1. CaV3O8 (#12), start: r²SCAN: spin-polarised G0W0@r2SCAN (with PBEsol+U's spin-orbit coupling added) r2SCAN+G0W0 band gap with SOC 1.53 eV, energy separation between spin-up and spin-down conduction band minima from single-shot GW on r2SCAN with SOC 0.47 eV, position of the lowest empty d state relative to the CBM from r²SCAN-based G₀W₀ with spin-orbit coupling 0.00 eV
2. α-VO(SO4), start: r²SCAN: spin-polarised G0W0@r2SCAN (with PBEsol+U's spin-orbit coupling added) r2SCAN+G0W0 band gap with SOC 3.71 eV, energy separation between spin-up and spin-down conduction band minima from single-shot GW on r2SCAN with SOC 0.61 eV, position of the lowest empty d state relative to the CBM from r²SCAN-based G₀W₀ with spin-orbit coupling 0.00 eV